[HSE06] interstitial H near the interface of HfO2 on In-terminated InP(001), 1.5 Å into the InP from interface 2, the lower cation-terminated (001) face of InP against HfO2, bonded to 1 P at charge +1, bonded to 1 P at charge -1 (remark: one site in one model; one charge is only metastable; a charge may be bound only by the small cell; this method missed its lab check): trap energy E_T − E_V for the +1/0 transition, with respect to the InP valence band = 1.84 eV, E_c − E(+1/0), InP = -0.52 eV, trap energy E_T − E_V for the +1/0 transition, with respect to the a-HfO₂ valence band = 3.37 eV, E_CBM(a-HfO₂) − ε(+1/0) = 2.18 eV, trap energy E_T − E_V for the 0/-1 transition, with respect to the InP valence band = 1.57 eV, E_c − E(0/-1), InP = -0.24 eV
[HISS] In dangling bond (back-bonded to two P and one O) near the Al₂O₃/In-terminated InP(001) interface, 0.4 Å below interface 1 on the InP side, top Al₂O₃/cation-terminated InP(001) interface (remark: one site in one model; includes a wider rearrangement of the stack; the same calculation in HSE06 failed its lab check on Si and SiC): trap energy E_T − E_V for the +1/0 transition, with respect to the InP valence band = 1.49 eV